First-principles data

Task: estimate the RPBE//rev-vdW-DF2 result for the reaction HCOOH* → COOH* + H* on Mo(110) precovered with 5.3 Cl per nm² (1.12 nm² cell) (remark: not checked against measurements; the layer rearranges into a higher form than its reference, and a lower one may exist).
Answer: Δ<sub>r</sub>E for separately adsorbed species -0.51 eV

Q: What does HSE06 give for the Sn-H pair (Sn<sub>Ga</sub>–H<sub>i</sub>) in IGZO (InGaZnO<sub>4</sub>) in P2/m (cation-ordered structure, total magnetic moment 1 μB for q = +1 and 0 μB for q = 0, metastable configuration at q = 0) (remark: one charge is never the lowest (negative U); the pair isn't bound at some charges; one vibration describes it poorly; from an extrapolated curve; such values missed their lab check)?
A: The HR factor, q = 0, starting at the q = +1 geometry is 61.

Task: estimate the harmonic transition-state theory on rev-vdW-DF2 result for the reaction RhCp(CO)2* + O* → RhCp(CO)* + CO2* on Rh(111) precovered with 10.2 O per nm² (surface cell area 1.57 nm²) (remark: this method missed its lab check on clean surfaces' barriers; may be too fast, as any rise to the separated fragments isn't counted).
Answer: base-10 logarithm of the per-site forward rate constant in s⁻¹ at 200 °C and unit coverages 0.8, base-10 logarithm of the per-site forward rate constant in s⁻¹ at 300 °C and unit coverages 3.0 and base-10 logarithm of the per-site forward rate constant in s⁻¹ at 400 °C and unit coverages 4.5

Q: What does PBEsol ΔSCF on r2SCAN geometries give for the Mg-Mg pair (Mg<sub>Zn</sub>–Mg<sub>Zn</sub>) in wurtzite zinc oxide (charge 0, atom: Mg with 4 O at 1.96 Å, part of the defect) (remark: such values missed their lab check, which had only other elements; the frozen core may make Mg's shifts 10 to 20% too large)?
A: The Mg 2p binding energy minus that of magnesium substituting for zinc in charge state 0 is 0.01 eV.

Q: What does r2SCAN give for an O atom (bonded to 1 Ga and 3 Zn; 3.21 Å from the defect) at interstitial H (charge -1; as H on metal; nearest metals Zn at 1.5 Å, In at 2.0 Å, In at 3.3 Å, Zn at 3.6 Å and In at 3.7 Å) in amorphous multicomponent oxide with In, Ga and Zn cations in a mole ratio of 1:1:2 (remark: such values missed their lab check; a learned potential made the glass; usually not the lowest form at this charge; includes a lasting rearrangement of the glass; the sign means little, as η is near 1)?
A: The electric quadrupole coupling constant C_Q of the O-17 nucleus is -1.99 MHz and the quadrupole asymmetry parameter η is 1.

Task: estimate the r2SCAN-D4//ωB97X-D3(BJ) result for the gas-phase ion-pair formation e⁻ + MoO2HCl → Mo(O)HCl⁺ (rearranged) + O⁻ + e⁻ (remark: not checked against measurements).
Answer: 0 K thermochemical threshold energy 13.60 eV

Task: estimate the r2SCAN result for an O atom (bonded to 2 In and 1 Ga; 3.59 Å from the defect) at interstitial H (charge +1; as a hydroxyl; nearest metals Ga at 2.4 Å, Zn at 2.6 Å, In at 2.7 Å, Ga at 2.8 Å and In at 2.9 Å) in amorphous multicomponent oxide with In, Ga and Zn cations in a mole ratio of 2:2:1 (remark: not checked against measurements; a learned potential made the glass; without the cell's charged background, about 0.2 eV higher per unit of positive charge; with the core hole its sign may differ).
Answer: initial-state O 1s binding energy relative to the average for oxygen in the defect-free film -0.04 eV and O 1s binding energy shift in the initial-state approximation, relative to the same atom without the defect 0.15 eV

Task: estimate the transition-state theory on rev-vdW-DF2//r2SCAN+rVV10 result for the reaction HfCp2Cl2 → Hf(C5H5)Cl2* + C5H5* (with further changes of bonds; HfCp2Cl2 = dichlorobis(cyclopentadienyl)hafnium) on clean (001) surface of C54-TiSi<sub>2</sub> (surface cell area 1.57 nm², p = 10 Pa) (remark: this method missed its lab check on sticking probabilities; a higher saddle may lie on the way; other bonds change too; the adsorbed molecule has a nearly broken bond; the saddle may be that of another motion; the slab has a lower form).
Answer: log10 of the forward rate constant from the adsorbed state (s⁻¹) at 250 °C 12.9

Task: estimate the LAK on r2SCAN geometries result for an O atom (bonded to 3 In and 1 Ga; 3.00 Å from the defect) at an O vacancy (charge +2; the missing O was bonded to 2 In, 1 Ga and 1 Zn; nearest metals Zn at 2.0 Å, Ga at 2.4 Å, In at 2.4 Å, In at 2.4 Å and Zn at 3.2 Å) in amorphous multicomponent oxide with In, Ga and Zn cations in a mole ratio of 2:1:2 (remark: such values missed their lab check; a learned potential made the glass; includes a lasting rearrangement of the glass).
Answer: electric quadrupole coupling constant C_Q of the O-17 nucleus -0.80 MHz

Task: estimate the ωB97X-D3(BJ) result for the transition state of the gas-phase reaction Al(CH3CH(CH3)O)(CH3)2 + Si(NH2)4 → Al(CH3CH(CH3)O)(CH3)(NH2) + Si(CH3)(NH2)3 (singlet path; second reactant: a molecular model of an amino group; surface modeled: silicon nitride) (remark: another of the model's groups binds in the highest saddle, which may lie too low).
Answer: imaginary-mode wavenumber (magnitude) 217 cm^-1, d(Al–Si) of the additional bond between the reactants 2.59 Å, MBO of the extra Al–Si bond between the two reactants 0.15, d(Al–N) of the additional bond between the reactants 2.07 Å, MBO of the extra Al–N bond between the two reactants 0.52 and q<sub>Hirshfeld</sub> (first reactant fragment) -0.32 e

Q: What does HSE06 on r2SCAN+rVV10 geometries give for La substituting for Hf at the 180° domain wall on (010) in ferroelectric orthorhombic (Pca2_1) HfO<sub>2</sub> (locally Pbca boundary, tetragonal motif reversed, polar layers not offset, defect with charge -1 at (0, 0, 0) in the paraelectric parent cell, 106 Å² of boundary per defect, boundary motion via O ions crossing the metal-atom plane) (remark: not checked against measurements)?
A: The DW migration barrier, defect-free, same wall area is 1.720 eV.

Task: estimate the PBEsol on HSE06 geometries result for the Mg-H pair (Mg<sub>Si</sub>–H<sub>i</sub>) in 4H-silicon carbide (4H polytype, charge 0, spin 1/2, on the quasi-cubic site of Si, about C1 symmetry, nucleus: Si with 4 C at 1.85 to 1.89 Å, 1.85 Å from the atom with the most spin, the lower in isotropic coupling's size of 2 such).
Answer: ∫(ρ↑ − ρ↓) dV over the atom's Voronoi cell 0.005 electrons

Q: What does LAK on r2SCAN geometries give for a Ga atom (bonded to 4 O at 1.80 to 1.86 Å) in amorphous multicomponent oxide with In, Ga and Zn cations in a mole ratio of 3:1:1 (quenched sample no. 1, free of defects) (remark: such values missed their lab check; a learned potential made the glass)?
A: The ⁷¹Ga quadrupolar coupling constant C_Q is -14.2 MHz.

Q: What does PBE0-D3(BJ)/SMD//B3LYP-D4 give for the Si-N bond-breaking reaction in wet etching of silicon nitride by aqueous F⁻ (cluster model Si(NH<sub>2</sub>)<sub>2</sub>F-NH<sub>2</sub>) (plus 3 explicit H2O, etchant conc. 1 M, proceeding associatively) (remark: this method missed its lab check; the change with temperature is unreliable; ωB97M-V's Si-N barriers are far below those from measured etch rates)?
A: The log10 of the Eyring rate constant per bond (s⁻¹) at 80 °C and 1 M etchant is -1.0.

Q: What does r2SCAN ΔSCF on r2SCAN+rVV10 geometries give for a surface Ni atom (bonded to 5 Si, and to Al of the adsorbate; 0.1 Å below the adsorbate-free surface's top heavy atom) beside reacted AlEt3 (split into C4H10Al (on Ni) and C2H5 (on Si)) on bare NiSi(010), in the setting Pnma, whose b is the shortest axis (coverage 0.89 per nm²) (remark: its lab check passed, but had no case like this; the thin slab distorts; the surface is metastable, as it has a lower form; other products may be lower)?
A: The Ni 2p3/2 chemical shift referenced to the substrate's own Ni 2p3/2 line is -0.54 eV, the Ni 2p3/2 core-level shift excluding final-state screening, relative to the same line of the substrate is -0.56 eV and the Ni 2p3/2 final-state shift vs. the substrate line is 0.02 eV.

Q: What does r2SCAN give for an interstitial O atom (O<sub>i</sub>) in titanium diboride (TiB<sub>2</sub>) in P6/mmm (at 1 bar O<sub>2</sub>, assuming no compound formation) (remark: not checked against measurements)?
A: The log₁₀ c<sub>eq</sub> (dissolved O atoms per host atom, T = 100 °C) is -38.6, the log₁₀ c<sub>eq</sub> (dissolved O atoms per host atom, T = 400 °C) is -23.6 and the log₁₀ c<sub>eq</sub> (dissolved O atoms per host atom, T = 800 °C) is -16.7.